- cubic YZrFe4 (F-43m): phonons alone in PBEsol, with the spins held in order, at 300 K (remark: relaxed again to a volume 8% smaller than its try's) phonon-limited mean free path of electrons at 300 K 6.2 nm, phonon-limited resistivity at 300 K 20.06 μΩ cm
- orthorhombic FeCo3Ni4 (Amm2): phonons alone in PBEsol, with the spins held in order, at 300 K phonon-limited mean free path of electrons at 300 K 61.0 nm, phonon-limited resistivity at 300 K 2.46 μΩ cm
- MnCo2 (P-3m1): phonons alone in PBEsol, with the spins held in order, at 300 K (remark: relaxed again to a volume 9% smaller than its try's) phonon-limited mean free path of electrons at 300 K 3.7 nm, phonon-limited resistivity at 300 K 18.03 μΩ cm
- VO2(B) (C2/m): phonons alone in PBEsol, with the spins held in order, at 300 K phonon-limited mean free path of electrons at 300 K 1.0 nm, phonon-limited resistivity at 300 K 321.99 μΩ cm